r2SCAN gives elpasolite Cs2KBiF6 a bulk over shear modulus of 2.15, a longitudinal sound speed of 3.34 km/s, a transverse sound speed of 1.79 km/s, a mean sound speed of 2.00 km/s, a Debye temperature of 212 K and a minimum lattice thermal conductivity of 0.49 W/(m K).

r2SCAN predicts that antiperovskite Na3OCl has a bulk over shear modulus of 1.45, a longitudinal sound speed of 5.65 km/s, a transverse sound speed of 3.38 km/s, a mean sound speed of 3.74 km/s, a Debye temperature of 427 K and a minimum lattice thermal conductivity of 1.0 W/(m K).

r2SCAN predicts that La2Mg4CoRh (Amm2, orthorhombic) (remark: metallic, and in good metals electrons carry most of the heat) has a bulk over shear modulus of 2.35, a longitudinal sound speed of 4.07 km/s, a transverse sound speed of 2.12 km/s, a mean sound speed of 2.37 km/s, a Debye temperature of 248 K and a minimum lattice thermal conductivity of 0.57 W/(m K).

r2SCAN+U gives NiV9O15 (P-1, triclinic) a bulk over shear modulus of 2.53, a longitudinal sound speed of 8.29 km/s, a transverse sound speed of 4.22 km/s, a mean sound speed of 4.73 km/s, a Debye temperature of 652 K and a minimum lattice thermal conductivity of 2.0 W/(m K).

r2SCAN predicts that Ca5Zn2Ga (I4/mcm, tetragonal) (remark: metallic, and in good metals electrons carry most of the heat) has a bulk over shear modulus of 1.84, a longitudinal sound speed of 4.37 km/s, a transverse sound speed of 2.45 km/s, a mean sound speed of 2.73 km/s, a Debye temperature of 264 K and a minimum lattice thermal conductivity of 0.55 W/(m K).

r2SCAN+rVV10 gives C5H5Cs (Pnma, orthorhombic) a bulk over shear modulus of 3.16, a longitudinal sound speed of 2.73 km/s, a transverse sound speed of 1.29 km/s, a mean sound speed of 1.45 km/s, a Debye temperature of 188 K and a minimum lattice thermal conductivity of 0.56 W/(m K).

r2SCAN gives Ni4Fe4PdS8 (F-43m, cubic) (remark: metallic, and in good metals electrons carry most of the heat) a bulk over shear modulus of 2.72, a longitudinal sound speed of 4.96 km/s, a transverse sound speed of 2.46 km/s, a mean sound speed of 2.76 km/s, a Debye temperature of 326 K and a minimum lattice thermal conductivity of 0.86 W/(m K).

r2SCAN predicts that HfFeSn (P-62m, hexagonal) (remark: metallic, and in good metals electrons carry most of the heat) has a bulk over shear modulus of 1.83, a longitudinal sound speed of 4.41 km/s, a transverse sound speed of 2.48 km/s, a mean sound speed of 2.76 km/s, a Debye temperature of 315 K and a minimum lattice thermal conductivity of 0.77 W/(m K).